Within PBEsol+DMFT at 600 K with a fixed double counting, Be4Rh3Fe2Si (P4/mmm) (double counting: fixed, bands: pbesol, kelvin: 600) is found to have a spectral weight on magnetic ions normalised to the total at the poorer edge of the DMFT energy gap, assigned 0 if there is no gap or a broad band sets it of 0.00 %.
The (110) surface of Cu2MgSnS4 (I-4) was studied in r2SCAN+rVV10, where its E_surf equals 0.99 J/m^2.
Within r2SCAN+U, Ir2CoNiO6 (P2_1/m) (remark: without spin-orbit coupling) is found to have a theoretical energy gap of 0.24 eV.
Within r²SCAN, NbIn2O3 (Cmcm) is found to have a volume per atom of 17.9 Å3/atom.
SrTiF6 (strontium hexafluorotitanate) (P2/c) was studied in r²SCAN, where its volume per atom equals 14.0 Å3/atom.
Within r2SCAN+rVV10, Nb2Se5 (R-3m) (remark: the magnetic order is undecided) is found to have a net magnetization of 0.06 μ_B/atom.
Within r²SCAN, the (001) face of InNaS2 (P-4m2) is found to have an ionization potential (IP) of 4.37 eV.
Within a fit to the RPA's screening (on r2SCAN's bands), ScAlB2O6 (C2/c) is found to have a range-separation parameter μ of 1.53 Å⁻¹.